Calculated properties

[r²SCAN] vacant O site near the boundary between non-crystalline Al₂O₃ and non-crystalline In₃GaZn₂O₈, 3.2 Å into the amorphous Al2O3 from interface 2, at a site bonded to 3 Al (remark: one site in one model; shallow levels aren't counted; a nearby site is lower; a lower state of another sort isn't counted; a lower structure may be missing): most stable charge state over the full E_F range of the a-In₃GaZn₂O₈ bandgap = 2 e